compound	symmetry	theory	remark	mixing energy relative to K<sub>2</sub>Ga<sub>3</sub> and Na<sub>2</sub>Ga<sub>3</sub> in the I4/mmm structure [meV/atom]
K3NaGa6	I4mm	LDA	doubtful: the cell and its end members may not have kept one structure	5.294